DFT results

Q: What does HSE06 give for Fe incorporated on the La sublattice in hexagonal lanthanum(III) oxide (#164) (charge +2, spin 7/2, about Cs symmetry, nucleus: La with 7 O at 2.33 to 2.71 Å, 5.87 Å from the atom with the most spin, mean of 2 alike) (remark: hardly checked against measurements for such a metal; the isotropic part lacks core polarization)?
A: The ¹³⁹La isotropic hyperfine coupling constant is 1.38 MHz and the b(¹³⁹La) (A∥ = a$_{iso}$ + 2b) is 3.67 MHz.